Calculated properties

4H-SiC, Pd dopant on a Si site, 4H polytype, charge 0, spin 1, on the hexagonal site of Si, about Cs symmetry, nucleus: C with 4 Si at 1.88 to 1.89 Å, 4.75 Å from the atom with the most spin, mean of 6 alike; hybrid DFT (HSE06) (remark: the ground state is unsure); principal ¹³C hyperfine value (smallest in size): 4.37 MHz; principal ¹³C hyperfine value (middle in size): 4.41 MHz; principal ¹³C hyperfine value (largest in size): 7.38 MHz; core-polarization part of the isotropic ¹³C hyperfine coupling: -0.87 MHz
diamond (C), Au at a substitutional site, charge -1, spin 1, about C3v symmetry, nucleus: C with 4 C at 1.52 to 1.55 Å, 3.94 Å from the atom with the most spin, mean of 6 alike; hybrid DFT (HSE06); principal ¹³C hyperfine value (smallest in size): 16.4 MHz; principal ¹³C hyperfine value (middle in size): 16.4 MHz; principal ¹³C hyperfine value (largest in size): 21.8 MHz; core-polarization part of the isotropic ¹³C hyperfine coupling: -1.48 MHz